gaseous GeMe3(NCO) (name: (isocyanato)trimethylgermane) was studied in CCSD(T)//ωB97X-D3(BJ) (remark: not checked against measurements; the ion is at best metastable), where its vertical detachment energy of the anion equals 0.92 eV.
gaseous CoCl2(AsH3) (name: (arsine)dichlorocobalt) was studied in ωB97M-V//ωB97X-D3(BJ) (remark: not checked against measurements; an electronic state is unsure), where its VDE (anion optimizes to a loose complex of fragments) equals 2.74 eV.